| Crystal | Space group | System | Method | Mean bond length at the K site for 15-fold coordination [Å] | Mean bond length at the Rb site for 15-fold coordination [Å] |
|---|---|---|---|---|---|
| CdK₂PbRb₂SnZn | Cm | 1/1 superlattice | HSE06 | 4.123 | 4.122 |